Simulation summary

According to DFT-PBEsol, the zirconium tantalum titanium silicide Zr3Ta2Ti3Si8 (space group Pm) has a density of states within about 0.4 eV of the Fermi level of 0.470 states/eV per atom.

According to WC, Mo substituting for Fe in FeAl3Si2 (space group Pbcn) (1 in 4) has a density of states within about 0.4 eV of the Fermi level of 0.332 states/eV per atom.

At the r2SCAN+SOC level, P_C (next to 6 Nb) in niobium tungsten aluminum carbide Nb3WAl2C2 (space group P3m1) (site fraction 1/8) shows a density of states within about 0.4 eV of the Fermi level of 0.386 states/eV per atom.

At the rev-vdW-DF2 level, Ge2TeSe6 (space group C2/m) shows a density of states within about 0.4 eV of the Fermi level of 0.313 states/eV per atom.

At the DFT-PBEsol level, the lanthanum palladium silver antimonide La2PdAgSb4 (space group P-4m2) shows a density of states within about 0.4 eV of the Fermi level of 0.532 states/eV per atom.

At the DFT-PBEsol level, a neutral Ag-on-Ca antisite in CaAgCu4 (space group F-43m) (24-atom cell) shows a density of states within about 0.4 eV of the Fermi level of 0.334 states/eV per atom.

According to hybrid DFT (HSE06), Zn_Ga in Mg2RuGa3 intermetallic (space group R-3m) (site fraction 1/12) has a density of states within about 0.4 eV of the Fermi level of 0.319 states/eV per atom.

At the hybrid DFT (HSE06) level, Ni_Au (site 1 of 2) in gold indium antimonide Au4InSb (space group P2/c) (site fraction 1/16) shows a density of states within about 0.4 eV of the Fermi level of 0.288 states/eV per atom.

At the MS0 level, the tantalum niobium molybdenum phosphide TaNbMo2P4 (space group P3m1) shows a density of states within about 0.4 eV of the Fermi level of 0.377 states/eV per atom.

According to MS1, Cu substituting for Al in B2 PdAl (space group Pm-3m) (1 in 16) has a density of states within about 0.4 eV of the Fermi level of 0.322 states/eV per atom.

At the hybrid DFT (HSE06) level, Pd2CuAl4 intermetallic (space group P4/mmm) shows a density of states within about 0.4 eV of the Fermi level of 0.259 states/eV per atom.

According to vdW-DF2, Ni substituting for Cu in Au5CuBi (space group P4/mmm) (1 in 4) has a density of states within about 0.4 eV of the Fermi level of 0.411 states/eV per atom.

According to DFT-PBEsol, Cl_O (site 2 of 2) in magnesium tungsten molybdenum oxide Mg2WMoO6 (space group R3) (site fraction 1/24) has a density of states within about 0.4 eV of the Fermi level of 0.339 states/eV per atom, a spin polarisation near the Fermi level of -14.91 %, a net spin moment of the cell of 6.94 μB and a largest spin moment on one atom of 1.450 μB.

At the r2SCAN+SOC level, Ag_Mo in tantalum molybdenum nitride TaMoN (space group P4/nmm) (x_Ag = 25%) shows a density of states within about 0.4 eV of the Fermi level of 0.408 states/eV per atom.

According to r2SCAN+SOC, a neutral Ag vacancy (site 3 of 5) in PdAu3Ag5Sn3 (space group P3m1) (48-atom cell) has a density of states within about 0.4 eV of the Fermi level of 0.335 states/eV per atom.

According to MS0, neutral v_Te (6-fold site) in palladium tin telluride PdSnTe4 (space group P2/m) (24 atoms/cell) has a density of states within about 0.4 eV of the Fermi level of 0.453 states/eV per atom.

According to HISS, Ag substituting for Cu in PtPd6Cu (space group P4/mmm) (1 in 4) (remark: doubtful: the cells may be in different spin or electronic states, so their differences needn't come from the stated change) has a density of states within about 0.4 eV of the Fermi level of 0.913 states/eV per atom.

At the DFT-PBEsol level, a neutral Ag vacancy (site 1 of 6) in Ag6Al5 (space group Cm) (33-atom cell) shows a density of states within about 0.4 eV of the Fermi level of 0.324 states/eV per atom.

At the DFT (r2SCAN) level, TiNb2Ga2 (space group P4/mbm) shows a density of states within about 0.4 eV of the Fermi level of 0.726 states/eV per atom.

According to DFT (r2SCAN), Sc6Ir5Pt intermetallic (space group Cmmm) has a density of states within about 0.4 eV of the Fermi level of 0.306 states/eV per atom.

At the DFT (LDA) level, Sb_Si in B2 RuSi (site fraction 1/16) (remark: doubtful: the average over energy may be far from the value at the Fermi level itself, and can even change the other way) shows a density of states within about 0.4 eV of the Fermi level of 0.242 states/eV per atom.

At the SG4 level, neutral v_Au in AuCu2Sn3 intermetallic (space group P63/mmc) (36 atoms/cell) shows a density of states within about 0.4 eV of the Fermi level of 0.348 states/eV per atom.

According to rVV10, neutral Pd_Se (site 3 of 3) in tantalum palladium selenide Ta2PdSe6 (space group C2/m) (27 atoms/cell) has a density of states within about 0.4 eV of the Fermi level of 0.248 states/eV per atom.

At the DFT (r2SCAN) level, Cd substituting for Ga (site 3 of 4) in CaNi4Ga8 (space group C2/m) (1 in 16) shows a density of states within about 0.4 eV of the Fermi level of 0.360 states/eV per atom.